Computed values

antiperovskite AlLa3N (Pm-3m) by DFT-PBEsol -> calculated band gap E_g 0.0 eV
NbGa3 (I4/mmm), +1.5% biaxial strain in the (001) plane, other dimensions held by DFT-PBEsol -> out-of-plane (c-axis) ρλ product 36.57 10⁻¹⁶ Ω m², E(ε) − E(0) 7.569 meV atom⁻¹, average in-plane stress (tensile positive) 5.029 GPa
ZnHgS2 (P3m1) by DFT-PBEsol (remark: without LO-TO splitting) -> highest optical phonon frequency at Γ 325 cm⁻¹
zinc-blende GaP (F-43m), +1.5% biaxial strain in the (001) plane by DFT-PBEsol -> hole effective mass (harmonic mean over directions) 0.194 mₑ, shear modulus (VRH average) 51.81 GPa, E_VRH 127.4 GPa, E(ε) − E(0) 3.789 meV atom⁻¹, average in-plane stress (tensile positive) 2.011 GPa [lab value: unstrained GaP (F-43m): shear modulus 56.5 GPa, Young's modulus 142 GPa; unstrained GaP (cubic, F-43m): hole mass 0.6 m_e]
SiC (silicon carbide) (P63/mmc) by PBE+D3 -> D(E) averaged from about 0.2 eV below to about 0.2 eV above E_F 0.106 states/eV per atom
hcp titanium, under 15 GPa by DFT-PBE -> lowest zone-center optical phonon frequency (negative if imaginary) 120.9 cm⁻¹
fcc silver, under 20 GPa by SCC-DFTB (tight binding) -> D(E) averaged from about 0.2 eV below to about 0.2 eV above E_F 0.294 states/eV per atom, mean carrier speed at the Fermi energy 12.68 10⁵ m/s
Sc2InN3 (Immm) by DFT-PBEsol -> calculated min. direct gap 1.591 eV